First-principles data

- cubic lanthanum oxide, silver substitutional on lanthanum, on the 24d site with 6 O neighbours at a mean 2.45 Å, with the pure elements as reservoirs: rev-vdW-DF2 with HSE06 band edges (remark: not checked against measurements) defect formation energy E^f for a mid-gap Fermi level 8.37 eV, stable charge state q at midgap E_F -2 e